Computed values

| Compound | Symmetry | Case | Theory | Result |
|---|---|---|---|---|
| TaNb | Cmmm | (010) surface, 18.5 Å film | DFT-PBEsol | avg. NN distance r<sub>NN</sub> 2.795 Å; film thickness t from the outermost nuclear positions 16.07 Å; shortest interatomic contact 2.758 Å |
| SnGeTi2O8 | Pmmm | - | DFT (r2SCAN) | electron effective mass 0.65 m_0 |
| monoclinic In<sub>2</sub>AlN<sub>3</sub> | No. 8 | - | DFT-PBE | atomic volume 14.0 Å³/atom |
| monoclinic Sc<sub>4</sub>AlInN<sub>6</sub> | No. 12 | cadmium substituting for scandium (site 1 of 2), 1 in 8 | DFT-PBE | total spin moment per cell 1 μ_B; largest on-site spin moment 0.161 μ_B |